{"compound": "rhombohedral La4AuAg2Ga", "space_group": "R-3m", "system": "(10-10) slab, 7.6 Å thick", "method": "HSE06 hybrid DFT", "work function [eV]": 2.91}
{"compound": "YB4", "space_group": "P4/mbm", "system": "(101) surface, 3.5 Å film", "method": "optB88-vdW", "work function [eV]": 4.07, "expt.": "YB4 (phase not stated): work function = 3.2 eV (1530 to 1890 K, Richardson value, powder cathode on Ta after conditioning, thermionic emission)"}
{"compound": "orthorhombic Hf5NbRu6", "space_group": "Immm", "system": "(001) slab, 20.3 Å thick", "method": "DFT (PBEsol)", "work function [eV]": 4.32}
{"compound": "HfTiMoPd", "space_group": "P4mm", "system": "(110) surface, 6.8 Å film", "method": "mBEEF", "work function [eV]": 4.23}
{"compound": "trigonal RhCu2", "space_group": "P-3m1", "system": "(0001) slab, 6.3 Å thick", "method": "HSE06 hybrid DFT", "remark": "doubtful", "work function [eV]": 4.80}
{"compound": "Sc2GaSn3", "space_group": "I41/amd", "system": "(001) surface, 15.1 Å film", "method": "r2SCAN meta-GGA", "work function [eV]": 4.10}
{"compound": "trigonal Hf3S2SeTe3", "space_group": "P31m", "system": "sheet, layer count 2", "method": "rVV10", "remark": "doubtful", "work function [eV]": 4.79}
{"compound": "HfCoSi3", "space_group": "Cmmm", "system": "(010) surface, 10.2 Å film", "method": "DFT (PBEsol)", "work function [eV]": 5.11}
{"compound": "ScSbSeTe2", "system": "Bi-for-Se substitution in a sheet, 1 in every 4 substituted", "method": "N12", "remark": "doubtful", "work function [eV]": 4.62}
{"compound": "rhombohedral MgVN2", "space_group": "R-3m", "system": "(11-20) slab, 4.3 Å thick", "method": "DFT-LDA", "work function [eV]": 3.81}
{"compound": "Sb2SeTe2", "system": "neutral Te antisite on the Sb site (next to 2 Se and 4 Te) in a sheet, periodic cell with 20 atoms", "method": "rVV10", "work function [eV]": 4.67}
{"compound": "tetragonal Sc3Rh2Ag", "space_group": "P4/mmm", "system": "(110) slab, 4.5 Å thick", "method": "BEEF-vdW", "work function [eV]": 3.68}